Computed values

## C13H23N3O3 (space group P1)
r²SCAN+rVV10 results
theoretical bandgap energy: 4.96 eV